Calculated properties

Formula, Space group, Functional, Result
CsRbUCl6, P-31c, r2SCAN+U, size of the spin moment per uranium atom with spin-orbit interaction included 1.77 Bohr magnetons; net μ_spin (SOC) 1.90 μB per formula unit
BaAgHgF6, P1, DFT-r2SCAN, size of the spin moment per silver atom with spin-orbit interaction included 0.56 Bohr magnetons; net μ_spin (SOC) 0.99 μB per formula unit
K2NpF8, I4/mmm, r2SCAN+U, size of the spin moment per neptunium atom with spin-orbit interaction included 0.86 Bohr magnetons; net μ_spin (SOC) 0.90 μB per formula unit
K3Ca2UO6, C2/m, r2SCAN+U, size of the spin moment per uranium atom with spin-orbit interaction included 0.84 Bohr magnetons; net μ_spin (SOC) 0.94 μB per formula unit
WFe2B, Cmcm, DFT-r2SCAN, size of the spin moment per iron atom with spin-orbit interaction included 2.03 Bohr magnetons
FePdPt, C2/c, DFT-r2SCAN, size of the spin moment per iron atom with spin-orbit interaction included 3.39 Bohr magnetons; size of the spin moment per palladium atom with spin-orbit interaction included 0.27 Bohr magnetons; size of the spin moment per platinum atom with spin-orbit interaction included 0.33 Bohr magnetons; net μ_spin (SOC) 3.83 μB per formula unit
URh2Ge2, P4/nmm, DFT-r2SCAN, size of the spin moment per uranium atom with spin-orbit interaction included 2.25 Bohr magnetons
Cs2PuI4Cl2, C2/m, r2SCAN+U, size of the spin moment per plutonium atom with spin-orbit interaction included 3.84 Bohr magnetons
LiPaI4, C2/m, r2SCAN+rVV10, size of the spin moment per protactinium atom with spin-orbit interaction included 1.49 Bohr magnetons; net μ_spin (SOC) 1.94 μB per formula unit
BaZnMnTe3, Cmcm, r2SCAN+rVV10, size of the spin moment per manganese atom with spin-orbit interaction included 4.52 Bohr magnetons
Tl5Ce2Br12, C2/m, r2SCAN+U, size of the spin moment per cerium atom with spin-orbit interaction included 0.99 Bohr magnetons; net μ_spin (SOC) 0.99 μB per formula unit
Bi2MgRhO6, P2_1/c, DFT-r2SCAN, size of the spin moment per rhodium atom with spin-orbit interaction included 0.36 Bohr magnetons; net μ_spin (SOC) 0.96 μB per formula unit
FeVTe3, P2_1/m, r2SCAN+rVV10, size of the spin moment per iron atom with spin-orbit interaction included 3.04 Bohr magnetons; size of the spin moment per vanadium atom with spin-orbit interaction included 1.59 Bohr magnetons
NiPa4O10, P-1, r2SCAN+U, size of the spin moment per nickel atom with spin-orbit interaction included 1.28 Bohr magnetons; size of the spin moment per protactinium atom with spin-orbit interaction included 0.17 Bohr magnetons; net μ_spin (SOC) 0.51 μB per formula unit
CsAm(SO4)2, P-3, DFT-r2SCAN, size of the spin moment per americium atom with spin-orbit interaction included 5.27 Bohr magnetons
UNiGa, P-62m, DFT-r2SCAN, size of the spin moment per uranium atom with spin-orbit interaction included 1.76 Bohr magnetons